DFT results

PBE+D3(BJ) predicts that ZnSn$_{2}$HgO$_{4}$ (space group P4/nmm) has a formation energy of -0.93 eV/atom. DFT (r2SCAN) predicts that WNbTiC$_{3}$ (space group P3m1) has a formation energy of -0.56 eV/atom. DFT-PBE gives As$_{2}$SiWO$_{8}$ (space group Pm) (remark: doubtful: it includes the strain energy of another functional's geometry) a formation energy of -1.67 eV/atom. DFT-PBE predicts that LaGe2TaO6 (space group P4/mmm) (remark: doubtful: it includes the strain energy of another functional's geometry) has a formation energy of -1.59 eV/atom. PBE+U gives CrLi$_{2}$F$_{5}$ (space group C2/c) a formation energy of -3.15 eV/atom. DFT (r2SCAN) predicts that Sn2LiAg3H4 (space group C2) (remark: doubtful: it includes the strain energy of another functional's geometry) has a formation energy of 0.29 eV/atom. DFT-PBE gives GeZrO3 (space group Pm-3m) a formation energy of -2.06 eV/atom. DFT (LDA) predicts that Mo$_{2}$N (dimolybdenum nitride) (space group R$\bar{3}$m) (remark: doubtful: it includes the strain energy of another functional's geometry) has a formation energy of -0.53 eV/atom. When Mo2N (phase not stated) is measured, the formation enthalpy is -19.5 kcal/mol, or -0.282 eV/atom (298.15 K, combustion calorimetry). DFT-PBE gives Zr2Si3C5 (space group R3m) a formation energy of -0.08 eV/atom. DFT (LDA) predicts that Bi$_{3}$SbS$_{6}$ (space group R3m) has a formation energy of -0.37 eV/atom. DFT-PBEsol gives Re$_{2}$AuAgO$_{8}$ (space group I$\bar{4}$) a formation energy of -1.12 eV/atom. BLYP gives Zn$_{2}$MgO$_{3}$ (space group P3m1) (remark: doubtful: it includes the strain energy of another functional's geometry) a formation energy of -1.97 eV/atom. MACE-MPA-0 (machine-learned potential) predicts that hexagonal tungsten carbide has a formation energy of -0.12 eV/atom. Experiment gives it a formation enthalpy of -40.2 kJ/mol, or -0.208 eV/atom (298 K). DFT-PBEsol gives BAl$_{3}$P$_{2}$As$_{2}$ (space group P3m1) a formation energy of -0.27 eV/atom. DFT (LDA) gives α′-FeCo a formation energy of 0.01 eV/atom. WC gives NaNbO$_{3}$ (sodium niobate) (space group Pm) (remark: doubtful: it includes the strain energy of another functional's geometry) a formation energy of -2.53 eV/atom. In experiments on NaNbO3 (Pbcm), the formation enthalpy is -1315.9 kJ/mol (298 K).